At the r2SCAN+U level, Hf<sub>2</sub>AlFeCa<sub>3</sub>SiO<sub>12</sub> [I-42d, #122] shows a V/N of 12.2 Å^3/atom. According to r2SCAN+rVV10, Y<sub>5</sub>Si<sub>2</sub>Sb<sub>2</sub> [Cmce, #64] has an elastic modulus c<sub>44</sub> of 32.5 GPa, an elastic modulus c<sub>55</sub> of 48.5 GPa and an elastic modulus c<sub>66</sub> of 20.8 GPa. According to r2SCAN+U, Mo<sub>2</sub>VO<sub>6</sub> [P4<sub>2</sub>/mnm, #136] has an average partial charge on vanadium by Bader partitioning of 2.18 e, an average partial charge on molybdenum by Bader partitioning of 2.42 e and an average partial charge on oxygen by Bader partitioning of -1.17 e. According to r2SCAN+rVV10, PtCOCl<sub>2</sub> [P4<sub>2</sub>/m, #84] (remark: elastically unstable) has an elastic modulus c<sub>16</sub> of 0.5 GPa. At the r2SCAN level, Zn<sub>2</sub>AgPt [P4/mmm, #123] shows a formation energy from the elements of -0.33 eV atom⁻¹. At the HSE06 level, strontium magnesium tetrafluoride [I4<sub>1</sub>/a, #88] shows a theoretical direct band gap of 9.06 eV and a theoretical band gap in the presence of spin-orbit coupling of 9.06 eV. At the r2SCAN level, Ti4Mn3Al [P4/mmm] shows a reflectance dip wavelength of 650 nm and a reflectance at the dip minimum of 54 %. At the r2SCAN+rVV10 level, UI3Cl [C2/m] shows a formation energy from the elements of -1.33 eV atom⁻¹. According to r2SCAN+rVV10, YBi2 [I4/mcm] has a formation energy from the elements of -0.65 eV atom⁻¹. According to r2SCAN, Pd6CuAl2 [Fmmm] has an elastic modulus c<sub>11</sub> of 244 GPa, an elastic modulus c<sub>12</sub> of 154 GPa, an elastic modulus c<sub>13</sub> of 119 GPa, an elastic modulus c<sub>22</sub> of 210 GPa, an elastic modulus c<sub>23</sub> of 154 GPa and an elastic modulus c<sub>33</sub> of 244 GPa. At the r2SCAN level, Ti<sub>4</sub>Hf<sub>3</sub>As<sub>4</sub> [Immm, #71] shows a bare plasma frequency ω<sub>pl</sub> of 2.99 eV, a r.m.s. Fermi speed of 3.50 ×10⁵ m/s, a product of electrical resistivity ρ and carrier mean free path λ of 20.1 ×10⁻¹⁶ Ω m², a plasma frequency along the direction where it is lowest of 2.68 eV, a max. plasma freq. of 3.19 eV and a ρ<sub>0λ</sub> along the best axis of 16.8 ×10⁻¹⁶ Ω m². According to r2SCAN, europium neptunium nitride (EuNp4N5) [R-3m, No. 166] has an absolute local spin moment on Eu including SOC of 6.53 μB, an absolute local spin moment on N including SOC of 0.16 μB and a net spin magnetisation including spin-orbit coupling of 19.95 μB per formula unit.